DFT results

CsRbLi2BrCl3 in Cm by rSCAN (remark: doubtful: it includes the strain energy of another functional's geometry) → ΔE_mix vs. Amm2 CsRbLi2Br4 and Amm2 CsRbLi2Cl4 10.21 meV per atom